First-principles data

crystal & case & theory & remark & result \\
\hline
amorphous SiO2 with 4.1 OH per nm² & reaction O-H* + WF6 → O-WF5* + HF at a full inhibitor layer of acetic acid (bound by AcOH + OH* → C2H3O2* + H2O; 3.4 per nm²), less one molecule per cell,, 1.45 nm² cell, gas at 10 Pa & transition-state theory on ωB97M-V//r²SCAN+rVV10 & not checked against measurements; one patch of a glass that a learned potential made; the slab has a lower form; with estimated vibrations & base-10 logarithm of the per-site net rate in s⁻¹ at 250 °C, assuming no competing reactions -4.8; base-10 logarithm of the per-site net rate in s⁻¹ at 400 °C, assuming no competing reactions -3.7; base-10 logarithm of the per-site net rate in s⁻¹ at 550 °C, assuming no competing reactions -3.0 \\
clean ruthenium (0001) surface & reaction C2H3O2* + NH3 → AcOH + NH2* at a full inhibitor layer of acetic acid (bound by AcOH → C2H3O2* + ½ H2; 7.6 per nm²), at a gas pressure of 10 Pa, in a 1.57 nm² simulation cell & transition-state theory on rev-vdW-DF2//r²SCAN+rVV10 & r2SCAN+rVV10 missed its lab check on layers' densities and losses; includes a rearrangement of the surface & base-10 logarithm of the per-site net rate in s⁻¹ at 150 °C, assuming no competing reactions -11.0; base-10 logarithm of the per-site net rate in s⁻¹ at 250 °C, assuming no competing reactions -8.7; base-10 logarithm of the per-site net rate in s⁻¹ at 350 °C, assuming no competing reactions -7.2; base-10 logarithm of the per-site net rate in s⁻¹ at 450 °C, assuming no competing reactions -6.1 \\
amorphous Si$_3$N$_4$ surface with 4.3 NH$_2$ nm⁻² and 4.3 NH nm⁻² & reaction Mo(CO)6 → MoC6O6(NH2)* (in which the surface's Si-N bond parts, with what it took from the surface in brackets) at a full inhibitor layer of benzotriazole (bound by benzotriazole + NH2* → C6H4N3* + NH3; 3.4 per nm²), less one molecule per cell,, at a gas pressure of 10 Pa, in a 1.16 nm² simulation cell & transition-state theory on ωB97M-V//r²SCAN+rVV10 & not checked against measurements; from a constrained structure, not a true saddle; its edge-sharing tetrahedra may be unusually reactive; one patch of a glass that a learned potential made; the final products' energy is unknown; the slab has a lower form; with estimated vibrations & base-10 logarithm of the per-site net rate in s⁻¹ at 150 °C, assuming no competing reactions -39.0; base-10 logarithm of the per-site net rate in s⁻¹ at 250 °C, assuming no competing reactions -31.6; base-10 logarithm of the per-site net rate in s⁻¹ at 350 °C, assuming no competing reactions -26.6 \\
amorphous HfO2 with 6.7 OH per nm² & reaction [C6H13S]* + HfCl4 → Cl* + [C6H13S]HfCl3 at a full inhibitor layer of hexanethiol (bound by HexSH + OH* → C6H13S* + H2O; 4.2 per nm²), less one molecule per cell,, 1.19 nm² cell, gas at 10 Pa & transition-state theory on HSE06-D3(BJ)//r²SCAN+rVV10 & not checked against measurements; a lower path may exist; from a constrained structure, not a true saddle; in the adsorbed product the ligand only bridges to the surface; one patch of a glass that a learned potential made; the products lie above the transition state; the separated products may be too high; the top may be a constrained point on the way into the layer; with estimated vibrations & base-10 logarithm of the per-site net rate in s⁻¹ at 150 °C, assuming no competing reactions -8.0; base-10 logarithm of the per-site net rate in s⁻¹ at 250 °C, assuming no competing reactions -2.8; base-10 logarithm of the per-site net rate in s⁻¹ at 350 °C, assuming no competing reactions 0.7 \\
clean tungsten (110) surface & reaction SiMe2(nOct)(NMe2) → SiC11H26N* + CH3* (SiMe2(nOct)(NMe2) = (dimethylamino)dimethyl(octyl)silane), at a gas pressure of 10 Pa, in a 1.48 nm² simulation cell & transition-state theory on optB88-vdW//r²SCAN+rVV10 & r2SCAN+rVV10 missed its lab check on sticking probabilities; crowded by its periodic images; with estimated vibrations & base-10 logarithm of the per-site net rate in s⁻¹ at 150 °C, assuming no competing reactions 2.3; base-10 logarithm of the per-site net rate in s⁻¹ at 250 °C, assuming no competing reactions 3.8; base-10 logarithm of the per-site net rate in s⁻¹ at 350 °C, assuming no competing reactions 4.0; base-10 logarithm of the per-site net rate in s⁻¹ at 450 °C, assuming no competing reactions 2.0 \\
amorphous Al$_2$O$_3$ surface bearing 7.2 OH groups per nm² & reaction [C8H17S]* + MoCl5 → Cl* + [C8H17S]MoCl4 at a full inhibitor layer of 1-octanethiol (bound by OctSH + OH* → C8H17S* + H2O; 4.5 per nm²), at a gas pressure of 10 Pa, in a 1.11 nm² simulation cell & transition-state theory on HSE06-D3(BJ)//r²SCAN+rVV10 & not checked against measurements; from a constrained structure, not a true saddle; its electronic state is in doubt; one patch of a glass that a learned potential made; the separated products may be too high; the slab has a lower form; the top may be a constrained point on the way into the layer; with estimated vibrations & base-10 logarithm of the per-site net rate in s⁻¹ at 250 °C, assuming no competing reactions -1.8; base-10 logarithm of the per-site net rate in s⁻¹ at 400 °C, assuming no competing reactions -1.5; base-10 logarithm of the per-site net rate in s⁻¹ at 550 °C, assuming no competing reactions -1.3 \\